{"compound": "hydroxylated m-ZrO2(-111) slab carrying 4.5 bridging OH per nm²", "system": "bis(cyclopentadienyl)dihydridomolybdenum adsorbed, 1.33 nm² surface unit cell, gas-phase pressure of 10 Pa", "method": "transition-state theory on rev-vdW-DF2//r2SCAN+rVV10", "remark": "not checked against measurements; includes a rearrangement of the surface", "log10 of the fractional coverage of physisorbed or chemisorbed intact molecules in equilibrium with the gas at 250 °C, not counting reactions": -6.0}
{"compound": "Si-I", "system": "H–Fe defect pair (H_{i}–Fe_{i}), charge +2, Cs symmetry, local vibrational mode: the only one found about its light atoms, an asymmetric Si-H-Si stretch", "method": "r2SCAN meta-GGA", "remark": "further local modes may be missing; rough, as the stretch pulls hard on its neighbours", "harmonic vibrational frequency [cm-1]": 2014, "harmonic wavenumber for a supercell of 64 lattice sites with single-k-point sampling [cm-1]": 2049, "harmonic frequency with the defect's H replaced by D [cm-1]": 1433}
{"compound": "SiCl3F adsorbate on the silicon-terminated (112) face of tetragonal-phase WSi2", "method": "rev-vdW-DF2", "d(F–Si) in the adsorbate [Å]": 1.59, "d(Si–Cl) in the adsorbate [Å]": 2.03}
{"compound": "amorphous 1:3:2 indium-gallium-zinc oxide", "system": "Zn atom (bonded to 4 O; 2.68 Å from the defect) at interstitial H (charge +1; as a hydroxyl; nearest metals Ga at 2.5 Å, In at 2.6 Å, Zn at 2.7 Å, Ga at 2.9 Å and Ga at 3.3 Å)", "method": "LAK on r2SCAN geometries", "remark": "such values missed their lab check; a learned potential made the glass; the sign means little, as η is near 1", "⁶⁷Zn quadrupolar coupling constant C_Q [MHz]": 25.1}
{"compound": "wurtzite AlN", "space_group": "P63mc", "system": "Ni on Al's site, neutral, 3 unpaired electrons, 1e20 defects/cm³", "method": "PBEsol (partly with r2SCAN force constants) + T-matrix and Boltzmann transport", "remark": "the same calculation in r2SCAN missed its lab check; leaves out scattering by the defect's spin or reorientation", "average inverse relaxation time for phonon-defect scattering at 2 THz (force-constant change ΔK only) [ns⁻¹]": 0.096, "average inverse relaxation time for phonon-defect scattering at 3 THz (force-constant change ΔK only) [ns⁻¹]": 0.48, "average inverse relaxation time for phonon-defect scattering at 4 THz (force-constant change ΔK only) [ns⁻¹]": 1.6, "average inverse relaxation time for phonon-defect scattering at 6 THz (force-constant change ΔK only) [ns⁻¹]": 18, "average inverse relaxation time for phonon-defect scattering at 8 THz (force-constant change ΔK only) [ns⁻¹]": 52, "average inverse relaxation time for phonon-defect scattering at 12 THz (force-constant change ΔK only) [ns⁻¹]": 45}
{"compound": "TiN(111), with a full layer of O in the places of the next N, and H on one O in three, carrying the product of O-H* + MoO2Cl2 → O-MoO2Cl* + HCl", "system": "reaction MoO2Cl* + H2 → (MoO2Cl·H2)* (with its H-H bond parted), 0.93 nm² periodic slab model", "method": "RPBE//r2SCAN+rVV10", "remark": "not checked against measurements; other bonds change too", "energy of the transition state with respect to the separated reactants [eV]": 2.29, "largest barrier from any local minimum along the path [eV]": 1.87, "energy change from isolated reactants to adsorbed products, surface annealed [eV]": -0.48}
{"compound": "the reaction Al(N(CH3)2)2(dmap)* → Al(N(CH3)2)2* + dmap* on Al/Ni-terminated NiAl(110)", "system": "dmap: 1-dimethylamino-2-propoxide", "method": "rev-vdW-DF2", "remark": "this method missed its lab check", "forward activation barrier from the adsorbed reactant [eV]": 1.17, "E_a,app (from the gas-phase reactant) [eV]": -1.35}
{"compound": "FeAl", "space_group": "Pm-3m", "system": "brittle cleavage parallel to the (110) crystallographic plane, both surfaces Fe–Al terminated, initial interplanar distance 2.01 Å at the cleavage plane", "method": "r2SCAN meta-GGA", "remark": "a lower, probably false magnetic state was set aside", "cleavage stress σ at an opening of 1.4 Å (unrelaxed) [GPa]": 18.2, "cleavage stress σ at an opening of 1.9 Å (unrelaxed) [GPa]": 9.12, "cleavage stress σ at an opening of 2.6 Å (unrelaxed) [GPa]": 3.18, "cleavage stress σ at an opening of 3.6 Å (unrelaxed) [GPa]": 0.65}
{"compound": "crystalline CrO2F2", "system": "layer lattice, sp. gr. P21/c, primitive-cell Z = 4", "method": "PBE0-D4//rev-vdW-DF2", "remark": "the same calculation in rev-vdW-DF2 missed its lab check on differences between like compounds; melting and decomposition are ignored; the volume may be wrong, to judge by measurements; the crystal's bond lengths may be wrong, to judge by measurements", "log10 of the vapor pressure in Pa at -175 °C": -3.7, "log10 of the vapor pressure in Pa at -125 °C": 2.4, "log10 of the vapor pressure in Pa at 25 °C": 8.2, "temperature at which the vapour pressure of the solid reaches 1 Torr [K]": 145}
{"compound": "MoOI4* → MoI4* + O* on the Si-terminated (10-11) surface of hexagonal MoSi2", "method": "rev-vdW-DF2", "remark": "the saddle has no imaginary mode on a rigid slab; further bonds break past the saddle", "transition-state Mo–O bond length for the bond being broken [Å]": 2.96, "net QTAIM charge on the adsorbate in the transition state [e]": -2.08, "zero-point energy correction to the forward activation energy [eV]": -0.01}
{"compound": "OH-terminated α-cristobalite SiO2(101) bearing 4.9 single Si–OH groups per square nanometer", "system": "C atom (in a molecule with no bond to the surface; bonded to H and 2 C; one of 2 alike) of intact adsorbed pyrrole, at a coverage of 0.61/nm²", "method": "r2SCAN on r2SCAN+rVV10 geometries", "Q_Bader of C (ground state) [e]": -0.03, "Q_Bader of C (final state, incl. core-hole charge) [e]": -1.23, "ΔN_Bader of the adsorbate (core-hole state minus ground state, overestimates charge transfer)": 0.07}
{"compound": "isolated system of one neutral neon atom and one neutral krypton atom", "system": "most stable electronic state found within the spin-unrestricted approach", "method": "scalar-relativistic r2SCAN", "N↑ − N↓ at 0.45 Å separation": 0.00, "N↑ − N↓ at 0.5 Å separation": 0.00, "N↑ − N↓ at 0.6 Å separation": 0.00, "N↑ − N↓ at 0.7 Å separation": 0.00, "N↑ − N↓ at 0.8 Å separation": 0.00, "N↑ − N↓ at 0.9 Å separation": 0.00}